Computed values

- Si₂H₆* → 2 SiH₃* on F-precovered Mo(321) (10.8 F/nm²), surface cell area 1.11 nm²: harmonic transition-state theory on rev-vdW-DF2 (remark: this method missed its lab check on clean surfaces' barriers; the layer rearranges into a higher form than its reference, and a lower one may exist; the barrier may be too low, as DFT didn't follow the whole path) log10(k_rev/s⁻¹) at 300 °C, per site at unit coverages 2.9, base-10 logarithm of the reaction probability per incident gas molecule at 300 °C, if not blocked by the layer -0.8